Computed values

| Formula | Symmetry | Functional | Result |
|---|---|---|---|
| Na3PtIn3O8 | R-3m | r2SCAN shifted to the HSE06 gap | threshold energy for direct absorption of 1 per micrometer 4.14 eV; calculated blueshift of the absorption onset from the bandgap 0.61 eV; threshold energy for direct absorption of 10 per micrometer 5.16 eV; coefficient of direct absorption for 589 nm light 0.00 per μm; theoretical maximum power conversion efficiency of a 0.5 μm thick solar cell from direct absorption 0.1 % |
| tetragonal ScZr3Pd4 | I4/mmm, #139 | r2SCAN | atomic volume 18.4 Å^3/atom |